Calculated properties

monoclinic ZrO2(-111) hydroxylated to 4.5 bridged OH groups/nm², C atom (bonded to 3 H and Si; one of 3 alike) of intact adsorbed SiMe3(OEt), θ = 0.75 nm⁻² / HSE06 ΔSCF on r2SCAN+rVV10 geometries (remark: not checked against measurements; a bond of the surface opens) / core-level C 1s binding-energy shift (relative to C bonded to 3 H and Si in gaseous SiMe3(OEt)) -0.20 eV
low-cristobalite SiO2 (101) facet terminated by single silanols at 4.9/nm², C atom (bonded to 3 H and C; one of 4 alike) of intact adsorbed Zr(OEt)4, θ = 0.61 nm⁻² / PBEsol ΔSCF on r2SCAN+rVV10 geometries (remark: not checked against measurements) / core-level C 1s binding-energy shift (relative to C bonded to 3 H and C in gaseous Zr(OEt)4) -0.17 eV
adsorbate-free Ru (0001) facet, C atom (bonded to H, 2 C and Hf, and to Ru of the surface) of intact adsorbed HfCp2Cl2, θ = 0.99 nm⁻² / r2SCAN ΔSCF on r2SCAN+rVV10 geometries (remark: not checked against measurements; partly dissociated, with a bond stretched by over 18%) / core-level C 1s binding-energy shift (relative to C bonded to H, 2 C and Hf in gaseous HfCp2Cl2, after adding the adsorbate-free surface's work function) -1.15 eV
SiO2/4H-SiC structure with polar interfaces, C atom (bonded to 3 Si at 1.79 to 1.80 Å; 2.3 Å from the defect's centre; 1.0 Å into the 4H-SiC from the interface at the Si face (0001) of 4H-SiC) at a Si vacancy with added 3 H (charge -1; 3.4 Å into the 4H-SiC from the interface at the Si face (0001) of 4H-SiC) in a stack / HSE06 ΔSCF (remark: atoms' shifts narrowly missed their lab check; one small model of the interface) / C 1s binding energy shift with respect to the same atom without the defect -2.17 eV
β-phase Si3N4(0001) with F and NH densities of 6.0 and 6.0 per nm², C atom (in C2H5; bonded to 2 H and C, and to Si of the surface) of reacted AlEt3 (split into C4H10AlF (with F from the slab, on F) and C2H5 (on Si)), θ = 0.67 nm⁻² / PBEsol ΔSCF on r2SCAN+rVV10 geometries (remark: not checked against measurements; other products may be lower) / C 1s CLS (ref. C bonded to 2 H, C and Al in AlEt3 gas) -0.06 eV
adsorbate-free wurtzite-type ZnO(10-10), C atom (in C5HF6O2; bonded to H and 2 C) of reacted hexafluoroacetylacetone (enol) (split into C5HF6O2 (on Zn) and H (on O)), θ = 0.75 nm⁻² / HSE06 ΔSCF on r2SCAN+rVV10 geometries (remark: not checked against measurements; other products may be lower) / C 1s CLS (ref. C bonded to H and 2 C in Hhfac gas) -1.86 eV
hydroxylated bixbyite In2O3(111), with 3.4 bridging OH per nm², C atom (in C8H24N4Ta; bonded to 3 H and N; one of 8 alike) of the adsorbed product of the step O-H* + Ta(NMe2)5 → O-Ta(NMe2)4* + HNMe2, coverage 0.56 per nm² / r2SCAN ΔSCF on r2SCAN+rVV10 geometries (remark: not checked against measurements; the product may have lower forms) / core-level C 1s binding-energy shift relative to C bonded to 3 H and N in gaseous Ta(NMe2)5 -0.49 eV / initial-state part of the C 1s shift (relative to C bonded to 3 H and N in gaseous Ta(NMe2)5) 0.24 eV / final-state (screening) part of the C 1s shift (relative to C bonded to 3 H and N in gaseous Ta(NMe2)5) -0.73 eV
adsorbate-free Co (0001) facet, C atom (in CH3Al; bonded to 3 H and Al) of reacted AlHMe2 (split into CH3Al (on Co), H (on Co) and CH3 (on Co)), θ = 1.19 nm⁻² / PBEsol ΔSCF on r2SCAN+rVV10 geometries (remark: not checked against measurements; other products may be lower; the hole is probably overscreened in this small cell) / core-level C 1s binding-energy shift (relative to C bonded to 3 H and Al in gaseous AlHMe2, after adding the adsorbate-free surface's work function) -0.91 eV
bare monoclinic HfO2(001), C atom (bonded to 3 H and C, and to Hf of the surface; one of 2 alike) of intact adsorbed ZnEt2, coverage 0.95 per nm² / HSE06 ΔSCF on r2SCAN+rVV10 geometries (remark: not checked against measurements; the surface is metastable, as it has a lower form) / C 1s binding energy shift vs. C bonded to 3 H and C in gas-phase DEZ 0.26 eV
bare Al(111), C atom (in C2H6Al; bonded to 3 H and Al; one of 2 alike) of the adsorbed product of the step AlHMe2 → AlMe2* + H*, coverage 0.91 per nm² / PBEsol ΔSCF on r2SCAN+rVV10 geometries (remark: not checked against measurements; the product may have lower forms) / core-level C 1s binding-energy shift (relative to C bonded to 3 H and Al in gaseous AlHMe2, after adding the adsorbate-free surface's work function) -2.22 eV
bare diamond(100), with symmetric dimers (2×1), C atom (in C8H23HfN4; bonded to 3 H and N; one of 7 alike) of reacted Hf(NMe2)4 (split into C8H23HfN4 (on C) and H (on C)), θ = 0.99 nm⁻² / r2SCAN ΔSCF on r2SCAN+rVV10 geometries (remark: not checked against measurements; other products may be lower) / C 1s CLS referenced to C bonded to 3 H and N in free Hf(NMe2)4, average of 8 like atoms 0.15 eV / ΔBE_initial(C 1s) vs. C bonded to 3 H and N in gas-phase Hf(NMe2)4, 8-atom mean 1.25 eV / final-state (screening) contribution to the C 1s core-level shift relative to C bonded to 3 H and N in gaseous Hf(NMe2)4, a mean over 8 such atoms -1.10 eV
pristine (0001) facet of α-phase Al2O3, C atom (bonded to 3 H and Al, and to Al of the surface) of intact adsorbed AlMeCl2, θ = 0.73 nm⁻² / PBEsol ΔSCF on r2SCAN+rVV10 geometries (remark: not checked against measurements) / core-level C 1s binding-energy shift (relative to C bonded to 3 H and Al in gaseous AlMeCl2) -0.83 eV
adsorbate-free W (110) facet, C atom (bonded to H and 2 C, and to 2 W of the surface) of intact adsorbed tricarbonyl(1,3-cyclohexadiene)ruthenium, θ = 0.88 nm⁻² / PBEsol ΔSCF on r2SCAN+rVV10 geometries (remark: not checked against measurements; partly dissociated, with a bond stretched by over 18%) / core-level C 1s binding-energy shift (relative to C bonded to H, 2 C and Ru in gaseous Ru(chd)(CO)3, 1.41, 1.43 and 2.19 Å from its heavy neighbours, after adding the adsorbate-free surface's work function) -1.48 eV
HZO (Pc), lanthanum incorporated on the hafnium sublattice complexed with carbon incorporated on the oxygen sublattice (La_Hf–C_O), polar orthorhombic phase, Hf and Zr in alternate (001) planes, charge +1, on the O site with 2 Hf at 2.12 to 2.24 Å and 2 Zr at 2.15 to 2.26 Å, atom: C with 2 O at 1.49 to 1.50 Å, 2 Zr at 2.16 to 2.36 Å, 1 Hf at 2.48 Å and 1 La at 2.77 Å, part of the defect / HSE06 ΔSCF on r2SCAN geometries (remark: such values missed their lab check) / C 1s XPS chemical shift vs. C on the O site (q = -2) 5.79 eV
gaseous chlorodimethylindium (InMe2Cl), C atom (bonded to 3 H and In; one of 2 alike), isolated molecular species / all-electron r2SCAN ΔSCF on r2SCAN+rVV10 geometries (remark: its lab check passed, but lacked some of these elements) / C 1s XPS peak shift in binding energy, referenced to C with 4 bonded H neighbours in CH4 vapour -0.76 eV
bare (101) surface of anatase TiO2, C atom (in C2H6N; bonded to 3 H and N; one of 2 alike) of the adsorbed product of the step Hf(NMe2)4 → Hf(NMe2)3* + NMe2*, θ = 0.86 nm⁻² / PBEsol ΔSCF on r2SCAN+rVV10 geometries (remark: not checked against measurements; the product may have lower forms) / C 1s CLS referenced to C bonded to 3 H and N in free Hf(NMe2)4, average of 8 like atoms -0.40 eV
Mo(110)-(2×1)-O (θ = 1/2, 3-fold hollow sites), C atom (in C11H19O2; bonded to O and 2 C; one of 2 alike) of reacted 2,2,6,6-tetramethyl-3,5-heptanedione (enol) (split into C11H19O2 (on Mo) and H (on O)), θ = 0.55 nm⁻² / RPBE ΔSCF on r2SCAN+rVV10 geometries (remark: not checked against measurements; other products may be lower) / core-level C 1s binding-energy shift (relative to C bonded to O and 2 C in gaseous Hthd, a mean over 2 such atoms, after adding the adsorbate-free surface's work function) -1.72 eV
sphalerite-type ZnS(110) with one H2S for each top-layer Zn, one third of them dissociated into SH and H, C atom (in C5H16NSi, which has no bond to the surface; bonded to 3 H and Si; one of 3 alike) of reacted SiMe3(NMe2) (turned into C5H16NSi (with H from the slab, with no bond to the surface)), θ = 0.82 nm⁻² / r2SCAN ΔSCF on r2SCAN+rVV10 geometries (remark: not checked against measurements; the surface is metastable, as it has a lower form; other products may be lower) / ΔBE(C 1s) vs. C bonded to 3 H and 1 Si in Me3SiNMe2(g) 0.81 eV / C 1s BE shift (initial-state only, vs. C bound to 3 H and Si in TMSDMA gas) 1.73 eV / C 1s XPS shift, final-state part (ref. C bonded to 3 H and 1 Si in SiMe3(NMe2) gas) -0.92 eV
gaseous N-methylmethanimine (MeNCH2), C atom (bonded to 2 H and N), isolated molecular species / CCSD(T) with a fixed core hole on r2SCAN+rVV10 geometries / C 1s XPS peak shift in binding energy, referenced to C with 4 bonded H neighbours in CH4 vapour 1.15 eV
bare Si0.5Ge0.5(100), with buckled dimers (p(2×2)), C atom (bonded to 3 H and Si; one of 3 alike) of intact adsorbed SiHMe3, coverage 0.82 per nm² / r2SCAN ΔSCF on r2SCAN+rVV10 geometries (remark: not checked against measurements; one random arrangement of the alloy) / core-level C 1s binding-energy shift (relative to C bonded to 3 H and Si in gaseous SiHMe3) -0.47 eV / initial-state part of the C 1s shift (relative to C bonded to 3 H and Si in gaseous SiHMe3) 1.27 eV / final-state (screening) part of the C 1s shift (relative to C bonded to 3 H and Si in gaseous SiHMe3) -1.74 eV
clean C54-TiSi2(001) slab, C atom (in C6MoO5; bonded to O and Mo; C-O 1.18 Å, C-Mo 2.02 Å) of reacted Mo(CO)6 (split into C6MoO5 (on Si and Ti) and O (on Si and Ti)), θ = 0.64 nm⁻² / PBEsol ΔSCF on r2SCAN+rVV10 geometries (remark: not checked against measurements; the thin slab distorts; the surface is metastable, as it has a lower form; other products may be lower) / C 1s core-level shift (work function of the adsorbate-free surface added) with respect to C bound to O and Mo in gaseous molybdenum hexacarbonyl -3.24 eV
adsorbate-free Cu (111) facet, C atom (bonded to 3 H and C; one of 3 alike) of intact adsorbed tBuNH2, θ = 1.14 nm⁻² / PBEsol ΔSCF on r2SCAN+rVV10 geometries (remark: not checked against measurements; the hole is probably overscreened in this small cell) / core-level C 1s binding-energy shift (relative to C bonded to 3 H and C in gaseous tBuNH2, after adding the adsorbate-free surface's work function) -0.65 eV
clean Ge(100)-p(2×2) surface with asymmetric dimers, C atom (in C4H10Ga; bonded to 3 H and C; one of 2 alike) of reacted GaEt3 (split into C4H10Ga (on Ge) and C2H5 (on Ge)), θ = 0.78 nm⁻² / HSE06 ΔSCF on r2SCAN+rVV10 geometries (remark: not checked against measurements; other products may be lower) / C 1s binding energy shift relative to C bonded to 3 H and C in gas-phase GaEt3 -1.04 eV
cubic gallium(III) arsenide, silicon incorporated on the gallium sublattice complexed with carbon incorporated on the arsenic sublattice (Si_Ga–C_As), charge 0, atom: C with 1 Si at 1.90 Å and 3 Ga at 2.10 Å, part of the defect / r2SCAN ΔSCF (remark: such values missed their lab check; one k-point can split like atoms by about 0.3 eV) / C 1s XPS chemical shift vs. C on the As site (q = -1) 0.61 eV / C 1s BE shift due to initial-state effects, relative to the C-on-As defect at q = -1 0.54 eV / final-state component of the C 1s CLS (vs. C_As with q = -1) 0.07 eV